DFT results

Q: What does PBE give for O4TiV [I-4m2] (-3.6% uniaxial strain along [001])?
A: The largest spin moment on one atom is 0.948 μB, the energy relative to the unstrained cell is 4.647 meV/atom and the uniaxial stress, positive in tension is -3.660 GPa.

Q: What does PBE+D3(BJ) give for ordered W0.5Mo0.5SSe [P-6m2] (-1.5% biaxial strain in the (0001) plane)?
A: The energy relative to the unstrained cell is 7.221 meV/atom and the mean in-plane stress, positive in tension is -4.136 GPa.

Q: What does revPBE give for Hf2SnPtS8 [P2/m] (-2.4% uniaxial strain along [100], other dimensions held)?
A: The mean electron effective mass is 0.46 electron masses.

Task: estimate the PBE result for zirconium germanate [P21212].
Answer: mean electron effective mass 0.51 electron masses

Task: estimate the HSE06@PBE result for Ruddlesden-Popper Sr2ZrO4 [I4/mmm].
Answer: computed band gap 5.14 eV

Q: What does PBEsol give for ordered Ga0.75Al0.25N [P-43m] (-0.5% uniaxial strain along [111])?
A: The energy relative to the unstrained cell is 0.345 meV/atom and the uniaxial stress, positive in tension is -1.867 GPa.

Q: What does PBE give for Ba2O9SrTi3 [Cmmm] (remark: doubtful)?
A: The hole mass (harmonic mean over directions) is 1.154 m_e.

Task: estimate the PET-OMat-S (machine-learned potential) result for Au3FeZr2 [R-3m].
Answer: elastic constant C44 54.76 GPa, Poisson's ratio (Hill average) 0.375, longitudinal speed of sound in a polycrystal 3.857 km/s, transverse speed of sound in a polycrystal 1.727 km/s and elastic Debye temperature 221.2 K

Q: What does PBEsol give for Ge4VW [Pmc21]?
A: The computed band gap is 0.00 eV.

Q: What does MACE-MPA-0 (machine-learned potential) give for ordered AgTa0.5Nb0.5O3 [R3]?
A: The shear modulus (Hill average) is 39.15 GPa, the Young's modulus (Hill average) is 106.2 GPa, the elastic constant C11 is 202.0 GPa, the elastic constant C12 is 103.2 GPa, the elastic constant C13 is 82.69 GPa and the elastic constant C33 is 176.9 GPa.

Task: estimate the r2SCAN result for Co2Ni3Si10 [Immm] (-1% biaxial strain in the (001) plane).
Answer: density of states within about 0.4 eV of the Fermi level 0.146 states/eV per atom

Q: What does HSE06 give for ordered Si0.5Ge0.5 [Pmna] (-3% biaxial strain in the (001) plane, other dimensions held)?
A: The computed smallest direct gap is 1.177 eV.

Q: What does r2SCAN give for Pb6S5Se [C2/m] (at 2 GPa)?
A: The longest distance from Pb to its first shell of neighbours is 3.020 Å and the change in volume is -3.235 %.

Task: estimate the PBE+rVV10L result for AgNb [Pm-3m].
Answer: formation energy 0.53 eV per atom

Task: estimate the PBE+U result for EuPtCu12 [Fm-3c].
Answer: formation energy -0.08 eV per atom

Q: What does SCAN give for In3GaAsP3 [Pmm2] (remark: doubtful: it includes the strain energy of another functional's geometry)?
A: The formation energy is -0.33 eV per atom.